Simulation summary

| Formula | System | Method | Remark | Result |
|---|---|---|---|---|
| the reaction CHC* → CH* + C* on Co/Si-terminated CoSi(100) | - | r²SCAN+rVV10//rev-vdW-DF2 | the same calculation in rev-vdW-DF2 missed its lab check; the slab's lower magnetic state isn't used | activation barrier from the adsorbed reactant 1.49 eV |
| gaseous Hf(NHMe)(OMe)3 | name: trimethoxo(methylamido)hafnium | ωB97M-V//ωB97X-D3(BJ) | not checked against measurements | vertical ionization energy 8.22 eV; adiabatic ionization energy 7.64 eV |